First-principles data

According to scalar-relativistic PBE0, an isolated pair of neutral Se and Sb atoms (lowest electronic state found, head-on collision, by centre-of-mass energy) (remark: not checked against measurements) has an apsis of the collision at 1 eV of 1.874 Å, an apsis of the collision at 3 eV of 1.806 Å, an apsis of the collision at 10 eV of 1.654 Å, an apsis of the collision at 30 eV of 1.442 Å, an apsis of the collision at 100 eV of 1.159 Å and an apsis of the collision at 300 eV of 0.913 Å.
According to scalar-relativistic r²SCAN, an isolated pair of neutral Co and Sn atoms (lowest electronic state found, head-on collision, by centre-of-mass energy) (remark: not checked against measurements) has an apsis of the collision at 300 eV of 0.853 Å, an apsis of the collision at 1000 eV of 0.616 Å and an apsis of the collision at 3000 eV of 0.4435 Å.
At the scalar-relativistic ωB97M-V level, an isolated pair of neutral Al and Fe atoms (lowest electronic state found, head-on collision, by centre-of-mass energy) (remark: not checked against measurements) shows an apsis of the collision at 1000 eV of 0.4383 Å and an apsis of the collision at 3000 eV of 0.2897 Å.
According to scalar-relativistic PBE0, an isolated pair of neutral F and Cl atoms (lowest electronic state found, head-on collision, by centre-of-mass energy) (remark: not checked against measurements) has an apsis of the collision at 1000 eV of 0.3508 Å and an apsis of the collision at 3000 eV of 0.2154 Å.